When the 12 O atoms (those within 4 Å of the defect) at interstitial H (charge -1; as H on metal; nearest metals In at 1.8 Å, In at 2.0 Å, Zn at 2.9 Å, Zn at 3.1 Å and In at 3.4 Å) in In-Zn-O in the amorphous phase (In:Zn at. ratio 2:1) is calculated with r²SCAN (remark: not checked against measurements; a learned potential made the glass; usually not the lowest form at this charge; without the cell's charged background, about 0.2 eV higher per unit of positive charge), the average O 1s XPS binding-energy shift (initial-state approximation, referenced to the same atoms without the defect) is -0.07 eV.